Simulation summary

When Pt2Co3Si10 (R-3m) is calculated with DFT-PBE, the ΔEf is -0.39 eV per atom.
We ran DFT-PBE on Na₄OI₂ (I4/mmm) (remark: doubtful: it includes the strain energy of another functional's geometry) and found that its ΔEf is -1.33 eV per atom.
We ran PBE+D3(BJ) on AlGa₃B₄N₄As₄ (P-6m2) and found that its ΔEf is 0.09 eV per atom.
When Ni₃Hg₂Ga (P4/mmm) is calculated with MACE-MPA-0 (machine-learned potential), the ΔEf is 0.01 eV per atom.